First-principles data

Task: estimate the r²SCAN result for B19 TiAu martensite.
Answer: magnetic moment 0.5 Bohr magnetons per atom

Task: estimate the MGGAC result for Fe4IrAl5 in P4/mmm (+1.6% biaxial strain in the (001) plane).
Answer: magnetic moment 0.8 Bohr magnetons per atom

Q: What does mBEEF give for MnAgCuAl in F-43m (+2% biaxial strain in the (001) plane)?
A: The magnetic moment is 1.0 Bohr magnetons per atom.

Q: What does rVV10 give for Ir2RhCo4Ni in P4/mmm?
A: The magnetic moment is 0.9 Bohr magnetons per atom.

Task: estimate the WC result for Fe10Ga5Si in Immm.
Answer: magnetic moment 1.0 Bohr magnetons per atom

Task: estimate the PBEsol result for MgVN2 in R-3m (spins alternating (10-11) planes).
Answer: magnetic moment 0.0 Bohr magnetons per atom

Q: What does HSE06 give for Co2Pd2Mn in I4mm?
A: The magnetic moment is 1.7 Bohr magnetons per atom.

Q: What does r²SCAN give for CrPt5P in P4/mmm (parallel spins)?
A: The magnetic moment is 0.5 Bohr magnetons per atom.